First-principles data

* trigonal ScPd2In2 (P-3m1): MS-PBEl enthalpy of formation -0.73 eV/atom
* trigonal TaMo5 (P-3m1): HSEsol+SOC density of states N(E) averaged over approximately EF ± 0.2 eV 0.416 states/eV per atom
* trigonal Sc2Zr3N4 (P-3m1): MACE-MPA-0 (machine-learned potential) (remark: doubtful: the cell is unstable against strain in DFT) bulk modulus 173 GPa
* orthorhombic MgYAl4 (1 0 0) surface (Immm), 6.7 Å thin film: r2SCAN (remark: doubtful) density of states N(E) averaged over approximately EF ± 0.2 eV 0.433 states/eV per atom